{"formula": "N vacancy decorated with 2 H atoms in the interfacial region of Si3N4 on the polar faces of GaN", "case": "1.4 Å deep in a-Si3N4 on N-face GaN (000-1), interface 2", "xc": "HISS", "remark": "one site in one model; not checked against measurements", "passivation reaction energy relative to H2 molecules, with the Fermi level at GaN midgap (negative if exothermic) [eV]": -1.75}
{"formula": "O vacancy with added 2 H near the interface of SiO2 on Si(001) (model 2)", "case": "5.2 angstroms inside the SiO2 (amorphous) from interface 1", "xc": "r2SCAN", "remark": "one site in one model; not checked against measurements", "passivation energy relative to H2 molecules (negative if exothermic) with the Fermi level at Si midgap [eV]": -1.38}
{"formula": "Ga vacancy with added H near the interface of amorphous SiO2 on β-Ga2O3(-201)", "case": "depth 2.5 Å in β-Ga2O3 (from interface 1)", "xc": "r2SCAN", "remark": "one site in one model; not checked against measurements", "passivation reaction energy (negative if exothermic) exchanging atoms with H2 molecules (Fermi level at mid-gap of β-Ga2O3) [eV]": -2.49}
{"formula": "H-containing Si vacancy near the interface of Si4O5N2 on (001) Si", "case": "1.0 Å deep in Si, measured from interface 1", "xc": "HISS", "remark": "one site in one model; the passivant doesn't stay bonded at the defect; the defect moves or rebonds away from this site; not checked against measurements", "passivation energy relative to H2 molecules (negative if exothermic) with the Fermi level at Si midgap [eV]": -1.40}